Calculated properties

At the PBE+D3(BJ) level, trigonal Al₄TeSe₂S (P3m1, no. 156) (-1.6% [11̄00] uniaxial strain) shows an average Poisson strain of 0.352 %.

According to r²SCAN, monoclinic La₃YO₆ (Pm, no. 6) has a computed minimum direct band gap of 4.424 eV.

According to GGA-PBE, CeAu4Si2 (Cmmm) (-3% biaxial strain in the (100) plane) has a mean atomic volume of 18.5 A^3/atom.

At the GGA-PBEsol level, tetragonal Ga₂NAs (P4̄m2, no. 115) (strained +3.38% in shear between [100] and [001]) shows a lowest ω_opt(Γ) (< 0 if imaginary) of 100.3 cm^-1.